crystal & symmetry & system & method & remark & result \\
\hline
zinc-blende SiGe & F-43m & interstitial W, an ordered alloy, charge +1, spin 1/2, about C3v symmetry, nucleus: Si with 4 Ge at 2.39 to 2.40 Å, 4.62 Å from the atom with the most spin, mean of 3 alike & DD-PBE0 on HSE06 geometries & sensitive to the k-mesh; the isotropic part lacks core polarization & isotropic part of the ²⁹Si hyperfine tensor -5.97 MHz; axial component b of the ²⁹Si hyperfine tensor (A∥ = a + 2b) -0.37 MHz \\
clean TiN(100) surface & - & N atom (in C9H24N3Zr; bonded to 2 C and Zr) of the adsorbed product of the step Zr(NEtMe)4 → Zr(NEtMe)3* + NEtMe*, coverage 0.86 per nm² & r²SCAN ΔSCF on r²SCAN+rVV10 geometries & its lab check passed, but had no case like this; the product may have lower forms; the hole is probably overscreened in this small cell & E_B(N 1s) (E_F = 0, calibrated to one experimental line) 398.85 eV; XPS chemical shift of N 1s from the substrate component 1.63 eV; final-state component of the N 1s CLS (referenced to the substrate line) 1.18 eV \\
S/Ge(100), coverage 6.3 S nm⁻², adsorbed on the clean p(2×2) buckled-dimer reconstruction & - & 1.28 nm² cell & RPBE//r²SCAN+rVV10 & a rebuilt layer, which a real surface needn't reach; r2SCAN+rVV10 missed its lab check on level shifts & modification-induced vacuum level shift, measured against the potential deep inside the slab 0.83 eV \\
NbSi2 & #180 & interstitial Cu & r2SCAN & not checked against measurements & solution energy of Cu relative to bulk Cu 2.09 eV \\
parallel AbC BcA-stacked bilayer ZnCl2 (CdI2-type) & - & sites lettered from the bottom, anions in capitals & r²SCAN+rVV10 & not checked against measurements & E_rel (reference: AbC AbC stacking) -0.43 meV per unit cell \\
AlH2(CH2CHCH2)(ads) → AlH(CH2CHCH2)(ads) + H(ads) on Al-terminated Ni2Al3(10-11) & - & - & rev-vdW-DF2 & the barrier may be too low, as DFT didn't follow the whole path & Al-H bond length in the transition state (breaking bond) 3.27 Å; modulus of the imaginary harmonic frequency of the transition structure on a rigid slab 258 cm^-1; zero-point energy correction to the forward activation energy -0.11 eV \\
In-Ga-Zn oxide (amorphous, 10:1:1 metal atomic ratio) & - & In atom (bonded to 6 O; 3.82 Å from the defect) at an O vacancy (charge 0; the missing O was bonded to 3 In and 1 Zn; nearest metals In at 2.1 Å, In at 2.1 Å, Zn at 2.6 Å, In at 2.9 Å and Zn at 3.7 Å) & LAK on r²SCAN geometries & such values missed their lab check, which had only other elements; a learned potential made the glass & C_Q (e²qQ/h) of ¹¹⁵In 140 MHz \\
amorphous Ga-Zn oxide (Ga:Zn = 2:1) & - & Ga atom (with a share of the trapped electrons; neighbours O at 1.89, 1.95 and 1.98 Å; nearest metal Ga at 2.64 Å; 1.38 Å from the defect) at an O vacancy (charge 0; the missing O was bonded to 3 Ga; nearest metals Ga at 1.4 Å, Ga at 1.5 Å, Ga at 2.8 Å, Ga at 3.4 Å and Ga at 3.6 Å) & HSE06 on r²SCAN geometries & such values missed their lab check; a learned potential made the glass; includes a lasting rearrangement of the glass & ⁷¹Ga quadrupolar coupling constant C_Q -23.3 MHz; asymmetry parameter of the nuclear quadrupole interaction 0.69 \\
4H-SiC & - & substitutional F on the C site complexed with substitutional Mg on the Si site, 4H polytype, charge -1, on the C site with 4 Si at 1.89 Å and the Si site with 4 C at 1.89 to 1.90 Å, atom: F with 1 Si at 1.64 Å and 1 Mg at 1.90 Å, part of the defect & HSE06 ΔSCF on r²SCAN geometries & such values missed their lab check, which had only other elements & ΔE_B(F 1s) relative to F_C (q = +1) -1.24 eV \\
wurtzite GaN & #186 & substitutional B on the Ga site complexed with substitutional Mn on the Ga site, charge 0, spin 2, about C1 symmetry, nucleus: Ga with 4 N at 1.93 to 1.99 Å, 3.12 Å from the atom with the most spin & DD-PBE0 on HSE06 geometries & the isotropic part lacks core polarization & A_iso(⁶⁹Ga) 12.8 MHz; ⁶⁹Ga anisotropic hyperfine parameter b (A∥ = a + 2b) 1.07 MHz \\
cubic La2O3 & #206 & substitutional Pb on the La site, on the 8a site with 6 O neighbours at a mean 2.45 Å & r²SCAN with HSE06 band edges & this method missed its lab check on levels & no-phonon line energy for electron trapping by the defect in charge state +1 2.63 eV; reorganization energy for electron capture by the q = +1 defect 1.26 eV; average phonon energy ⟨ħω⟩ for electron trapping at a defect of charge +1 52 meV; lower-bound Huang-Rhys factor for capture of an electron by the defect with charge +1 24.3; configuration-coordinate crossing-point barrier for electron capture by the +1 charge state 0.38 eV; emission FWHM at 300 K for electron capture in charge state +1 0.69 eV \\
step AlH(CH3)Cl* → AlHCl* + CH3* on the (001) surface of η2-CuAl (b < c < a) with Al/Cu termination & - & - & rev-vdW-DF2 & this method puts whole depositions too far uphill & reaction energy with each species adsorbed separately 0.17 eV \\
hydroxylated wurtzite ZnO(0001), with 5.6 bridging OH per nm² & - & surface O atom (bonded to H and 2 Zn; 0.2 Å above the adsorbate-free surface's top heavy atom) beside intact adsorbed EtSH, coverage 0.92 per nm² & r²SCAN ΔSCF on r²SCAN+rVV10 geometries & its lab check passed, but had no case like this; the slab has an unscreened polarization field; at best metastable, as a reacted form is lower; a bond of the surface opens & final-state component of the O 1s CLS (referenced to the substrate line) 1.04 eV \\
Hf0.5Zr0.5O2 (polar orthorhombic Pca2₁) doped with Ba on 3.12% of the cation sublattice and charge-balanced by vacancies on 1.56% of O sites & - & (001) film at +1% biaxial strain, one quasi-random Zr16Hf15BaO63 cell, lowest unconstrained path found for polarization reversal in 32 formula units & r²SCAN+rVV10 & not checked against measurements; the path passes a structure below both polar states & energy barrier to polarisation reversal, ΔE_b 29.8 meV per formula unit \\
monoclinic Ga2O3 & - & substitutional Hf on the Ga site complexed with substitutional In on the Ga site, charge +1, on the Ga site with 6 O at 1.94 to 2.07 Å & r2SCAN & - & q_Bader(O) averaged over 2 atoms 3.4 Å from the defect center -1.29 e; q_Bader(Ga) averaged over 2 atoms 4.1 Å from the defect center 2.00 e; Q_Ga (Bader, single atom at r = 4.2 Å from the defect centre) 1.92 e; Q_O (Bader, single atom at r = 4.7 Å from the defect centre) -1.30 e; Q_Ga (Bader, single atom at r = 4.8 Å from the defect centre) 1.92 e \\
(100)-oriented Ir3Ta surface & #221 & L12 structure, 15.6 Å slab, relaxed in the 1×1 cell, cut between atomic planes 1.95 Å apart, with Ir and Ta outermost on one side and Ir on the other, on the side cut with Ir and Ta outermost, for the outermost Ir atom & r2SCAN & - & out-of-plane displacement Δz from the bulk site (positive outward) -0.06 Å; lateral displacement relative to the bulk-terminated position 0.00 Å; Bader charge -0.96 e; shortest Ir-Ir interatomic distance 2.703 Å \\
fcc Ni & - & vacancy-assisted diffusion of substitutional Au on Ni sites, path: the lowest for long-range travel & RPBE & this method missed its lab check & migration barrier at a hydrostatic volumetric strain of -1.5% 1.125 eV; migration barrier at a hydrostatic volumetric strain of +1.5% 1.060 eV; diffusion barrier with -2% equibiaxial strain applied in the (111) plane (most favourable orientation) 1.136 eV; diffusion barrier with +2% equibiaxial strain applied in the (111) plane (most favourable orientation) 1.032 eV; lowest migration barrier over all orientations with uniaxial stress along [100] giving -1% strain 1.060 eV; lowest migration barrier over all orientations with uniaxial stress along [100] giving +1% strain 1.028 eV \\
reaction of SiBr4 with CH3C(O)OH to form SiBr3OC(CH3)(O) and HBr in the gas phase & - & - & transition-state theory with Eckart tunneling on PW6B95-D3(BJ)//ωB97X-D3(BJ) & the same calculation in ωB97M-V missed its lab check on rates; part of the path wasn't followed, so the barrier may be higher & log10 of the high-pressure-limit rate constant (cm³ molecule⁻¹ s⁻¹) at 100 °C -23.3; log10 of the high-pressure-limit rate constant (cm³ molecule⁻¹ s⁻¹) at 200 °C -21.6; log10 of the high-pressure-limit rate constant (cm³ molecule⁻¹ s⁻¹) at 300 °C -20.4; log10 of the high-pressure-limit rate constant (cm³ molecule⁻¹ s⁻¹) at 400 °C -19.6 \\
isolated Bi adatom on the bare NiAl(110) surface & - & - & rev-vdW-DF2 & the same calculation in r2SCAN+rVV10 missed its lab check on barriers & E_a for hopping along the fast-diffusion direction 0.422 eV; adatom migration barrier for hopping in the second most favourable direction 0.526 eV \\
Os & #194 & interstitial F, most stable site, F next to 4 Os & r2SCAN & - & nearest F–Os separation 1.94 Å; F offset from the nearest ideal Os position 1.50 Å \\
monoclinic HfO2 & P21/c & Ba on Hf's site next to Ta on Hf's site, charge 0, spin 1/2, about C1 symmetry, nucleus: Hf with 7 O at 2.00 to 2.77 Å, 2.77 Å from the atom with the most spin & PBEsol on HSE06 geometries & this charge is never the stable one; the isotropic part lacks core polarization & ¹⁷⁷Hf Fermi contact hyperfine interaction -11.8 MHz; ¹⁷⁷Hf anisotropic hyperfine parameter b (A∥ = a + 2b) 0.03 MHz \\
Al–Sb bond cleavage in AlCl2(H2O)-SbH2 (a cluster model of AlSb) by HBr in aqueous solution & - & 3 further explicit waters, etchant at 1 mol/L, its parts already together, direct path with no adduct & PBE0-D3(BJ)/SMD//B3LYP-D4 & this method missed its lab check; includes the metal's uptake of water; the metal may hold too few waters & complexation free energy at 25 °C (reactant complex minus separated reactants) 5.5 kJ mol⁻¹; free energy ΔG at 25 °C of the first activated complex, for transfer of H, taking the separated reactants as zero 35.1 kJ mol⁻¹; free-energy change at 25 °C from the separated reactants to the intermediate with the bond unbroken and no new group besides water on the metal -43.5 kJ mol⁻¹; relative free energy of the second TS (reference: separated reactants), Al–Br bond forming as the Al–Sb bond breaks, 25 °C 5.2 kJ mol⁻¹; ΔG_PC relative to isolated reactants (T = 25 °C) -58.0 kJ mol⁻¹ \\
amorphous GaZnO_x (Ga/Zn = 1/1) & - & Ga atom (with a share of the trapped electrons; neighbours O at 1.91, 1.91 and 1.94 Å; nearest metal Ga at 2.49 Å; 1.78 Å from the defect) at an O vacancy holding one H (charge -1; as H on metal; the missing O was bonded to 2 Ga and 1 Zn; nearest metals Ga at 1.2 Å, Ga at 1.8 Å, Zn at 2.1 Å, Ga at 3.4 Å and Ga at 3.7 Å) & HSE06 ΔSCF on r²SCAN geometries & not checked against measurements; a learned potential made the glass; metals trap two of the electrons; without the cell's charged background, about 0.2 eV higher per unit of positive charge & ΔBE(Ga 2p) relative to the Ga mean in the defect-free film -0.29 eV \\
B-Nb2O5 & - & substitutional Co on the Nb site & DD-RSH-CAM & less sure for a partly filled d or f shell; this method missed its lab check & (+5/+4) CTL above the VBM 0.78 eV; (+5/+4) CTL below the CBM 4.03 eV; (+4/+3) CTL above the VBM 1.26 eV; (+4/+3) CTL below the CBM 3.55 eV; (+3/−1) CTL above the VBM 2.06 eV; (+3/−1) CTL below the CBM 2.76 eV \\
bixbyite In2O3 & #206 & substitutional F on the O site complexed with an In vacancy, on the In site with 6 O neighbours at a mean 2.19 Å, net spin 1 μB at charge -1 and 0 μB at charge -2 & HSE06 & one charge is never the lowest (negative U); such values missed their lab check & reorganization energy in charge state -1, from the optimized geometry of charge state -2 0.97 eV; Huang–Rhys factor in charge state -1, starting from the geometry of charge state -2 32; ħω_eff, charge state q = -1, along the -1/-2 configuration coordinate 26 meV; reorganization energy in charge state -2, from the optimized geometry of charge state -1 1.19 eV; Huang–Rhys factor in charge state -2, starting from the geometry of charge state -1 36; ħω_eff, charge state q = -2, along the -1/-2 configuration coordinate 30 meV \\
a bilayer of ZrSSe (Se-Zr-S from the bottom) on ZrS2 midway between AbC AcB and AbC BaC stacking & - & sites lettered from the bottom, anions in capitals, strained to a common lattice & r²SCAN+rVV10 & not checked against measurements & stacking energy with respect to AbC AcB 13.29 meV per unit cell; interlayer gap Δz between the interfacial atomic planes 3.204 Å; potential step (top vacuum minus bottom vacuum) 54.9 mV \\
bare Ru(10-10) following chlorine adsorption, 2.2 × 10¹⁴ cm⁻² Cl added & - & reaction 1/2 Cl2(g) → Cl(surface), 0.92 nm² cell & r²SCAN+rVV10 & this method missed its lab check; its electronic state is in doubt; r2SCAN+rVV10's magnetism here may be an artefact & average reaction energy from zero to this coverage -2.83 eV; mean reaction energy between 1.1 nm⁻² and this coverage -2.85 eV \\
ruthenium substituting for scandium at the coincidence interface of Al3Sc(111) with two graphene layers & - & one solute atom per 0.87 nm², matched at 3:16 surface cells, rotated by 30°, graphene strained by 1.8% and 1.8% & RPBE+D4 & the same calculation in r2SCAN missed its lab check; an idealized interface, with no sites tried inside the graphene & Δ(2γ_int) per solute atom in the Rice-Wang model, solute on the Al3Sc fracture surface (negative = embrittling) -0.04 eV \\
t-Hf0.5Zr0.5O2 (101) slab in vacuum (P42/nmc, 6 cation layers) & - & indexed on a 3.6 × 3.6 × 5.2 Å cell, Hf and Zr in alternate planes, with 2 H2O taken up on each face, doped with 1 La for Hf and 1 interstitial H per 45 Å² cell, dopants in the middle layers & one-shot HSE06 on r²SCAN+rVV10 orbitals and geometries & not checked against measurements; sensitive to the arrangement of H; the k-mesh can miss a band edge & vacuum level minus VBM at the face whose vacuum level was higher before doping 7.67 eV; IE at the face with the lower vacuum level in the undoped film 6.66 eV; electron affinity of the surface that had the higher vacuum level before doping 2.42 eV; χ at the face whose vacuum level was lower before doping 1.41 eV; computed energy gap (counting any surface states) 5.25 eV \\
O vacancy near the interface of orthorhombic HfO2(100) on amorphous Al2O3 & - & 2.8 Å into the orthorhombic HfO2 from interface 2, at a site bonded to 4 Hf & HSE06 & one site in one model; a metastable level; a nearby site is lower; a lower state of another sort isn't counted; this method missed its lab check & trap level E_t(+2/+1) referenced to E_V of orthorhombic HfO2 3.79 eV; trap depth ε(+2/+1) below the o-HfO2 CBM 2.24 eV; Fermi level above the amorphous Al2O3 VBM at which charge states +2 and +1 have equal formation energy 3.26 eV; (+2/+1) charge transition level below the CBM of amorphous Al2O3 2.17 eV \\
the reaction Zr(Cp)* + H* → Zr* + CpH* on Al-terminated D023-ZrAl3(110) & - & - & optB88-vdW//rev-vdW-DF2 & this method puts whole depositions too far uphill & reaction energy with each species adsorbed separately 2.15 eV \\
In-Ga-Zn oxide (amorphous, 5:1:6 metal atomic ratio) & - & Zn atom (bonded to 4 O; 3.90 Å from the defect) at an O vacancy with one H 3.3 Å away (charge -1; as H on metal; the missing O was bonded to 2 In and 2 Zn; the metals nearest to the vacant site are In at 1.6 Å, Zn at 1.8 Å, Zn at 2.0 Å, Zn at 2.3 Å and Zn at 3.6 Å) & HSE06 on r²SCAN geometries & such values missed their lab check; a learned potential made the glass; it may ionize in a larger cell; metals trap two of the electrons, and in HSE06 such forms are almost never as stable as charge +1 & zinc-67 quadrupolar coupling C_Q -17.8 MHz \\